Computed values

crystal, symmetry, case, method, remark, result, experimental value
Ag2CdGeTe3Se, Cm, -, hybrid DFT (HSE06), -, calculated least direct gap 0.64 eV, -
CaGa2O4, Pna21, -, r²SCANh, -, calculated least direct gap 4.69 eV; calculated band gap with spin-orbit coupling 4.69 eV; density 4.46 g/cm³; energy above competing phases -2 meV/atom, -
RbPrO₂, "R3̄m, No. 166", -, r²SCANh, 4f levels left out, calculated least direct gap 4.61 eV; calculated band gap with spin-orbit coupling 4.54 eV, -
Cd₃ZnS₄, "P4̄3m, No. 215", -, hybrid DFT (HSE06), -, calculated least direct gap 2.37 eV, -
monoclinic lanthanum oxyorthosilicate, -, -, hybrid DFT (HSE06), -, calculated least direct gap 6.27 eV; density 5.45 g/cm³; energy above competing phases -35 meV/atom, -
Al₂TeSe, "P6̄m2, No. 187", -, r²SCAN+rVV10, -, calculated least direct gap 1.68 eV, -
ilmenite nickel titanate, -, -, r²SCAN+U, -, calculated least direct gap 3.27 eV, -
BiAsS₃, "Pnma, No. 62", -, HSE06+D3, -, calculated least direct gap 1.76 eV; density 5.71 g/cm³; energy above competing phases 41 meV/atom, -
Sc₃Ga₅O₁₂, "Ia3̄d, No. 230", -, r²SCANh, -, calculated least direct gap 5.21 eV; density 5.30 g/cm³; energy above competing phases 51 meV/atom, -
CuHg₂AlS₄, "I4̄2m, No. 121", -, hybrid DFT (HSE06), -, calculated least direct gap 1.48 eV; density 5.83 g/cm³; energy above competing phases 19 meV/atom, -
Mg4MnSe5, I-4, -, hybrid DFT (HSE06), -, calculated least direct gap 3.35 eV; calculated band gap with spin-orbit coupling 3.31 eV, -
BiGa₂S₄, "P4/nnc, No. 126", -, HSEsol, -, calculated least direct gap 3.38 eV; calculated band gap with spin-orbit coupling 2.40 eV; density 4.72 g/cm³; energy above competing phases -30 meV/atom, -
HfTiO4, P-1, -, hybrid DFT (HSE06), -, calculated least direct gap 5.10 eV; calculated band gap with spin-orbit coupling 4.96 eV; density 7.43 g/cm³; energy above competing phases 26 meV/atom, "HfTiO4 (Pbcn): density = 7.21 g/cm³; HfTiO4 (orthorhombic, Pbcn): optical gap = 3.42 eV (film, as deposited, indirect allowed transition, XPS Hf:Ti 0.48:0.52, optical absorption)"
Hg₂ZnS₃, "Cc, No. 9", -, r²SCAN+rVV10, -, calculated least direct gap 0.54 eV, -
cubic pyrochlore calcium pyrotantalate, -, -, hybrid DFT (HSE06), -, calculated least direct gap 3.79 eV; calculated band gap with spin-orbit coupling 3.75 eV, -
Mg₂Si₂Sb₃P, "C2, No. 5", -, r²SCANh, -, calculated least direct gap 1.52 eV; calculated band gap with spin-orbit coupling 1.43 eV; density 3.81 g/cm³; energy above competing phases 103 meV/atom, -
B1 sodium chloride, -, -, hybrid DFT (HSE06), -, calculated least direct gap 6.46 eV; density 2.15 g/cm³; energy above competing phases -482 meV/atom, "band gap = 8.97 eV, density = 2.17 g/cm³ (rock salt)"
B1 zinc oxide, -, -, hybrid DFT (HSE06), -, calculated least direct gap 3.96 eV, ZnO (P63mc): band gap = 3.2 eV (bulk)
MgSn₂O₅, "Cmcm, No. 63", -, r²SCAN+rVV10, -, calculated least direct gap 2.78 eV, -
CdBe₃Se₄, "R3m, No. 160", -, hybrid DFT (HSE06), -, calculated least direct gap 2.52 eV; calculated band gap with spin-orbit coupling 2.32 eV; density 4.80 g/cm³; energy above competing phases 100 meV/atom, -
dimorphite (As4S3), Pnma, -, hybrid DFT (HSE06), -, calculated least direct gap 2.76 eV, -
CdAl4P4Se, Cm, -, r²SCANh, -, calculated least direct gap 3.14 eV; calculated band gap with spin-orbit coupling 2.61 eV; density 3.23 g/cm³; energy above competing phases 30 meV/atom, -
MgCo₂Mn₂O₈, "Imm2, No. 44", -, r²SCAN+U, -, calculated least direct gap 2.10 eV, -
KNd₂NbO₆, "C2/m, No. 12", -, hybrid DFT (HSE06), 4f levels left out, calculated least direct gap 5.26 eV, -
MgInF5, C2/c, -, hybrid DFT (HSE06), -, calculated least direct gap 7.08 eV, -
sodium ditungstate, "P1̄, No. 2", -, hybrid DFT (HSE06), -, calculated least direct gap 4.95 eV, -
Mg₃NiO₄, "I4/mmm, No. 139", -, r²SCAN+U, -, calculated least direct gap 4.29 eV, -
Zn₅Te₄Se, "I4̄, No. 82", spin-unpolarized, r²SCAN+rVV10, -, calculated least direct gap 1.79 eV, -
MgCdSn₂As₄, "I4̄, No. 82", -, hybrid DFT (HSE06), -, calculated least direct gap 0.78 eV, -
MnSn(BO₃)₂, "R3̄, No. 148", -, hybrid DFT (HSE06), -, calculated least direct gap 4.07 eV, -
LiSrSbS₃, "P2₁/c, No. 14", -, hybrid DFT (HSE06), -, calculated least direct gap 2.51 eV; calculated band gap with spin-orbit coupling 2.45 eV, -
AgZrF₆, "P1̄, No. 2", -, DFT (r2SCAN), -, calculated least direct gap 1.05 eV, -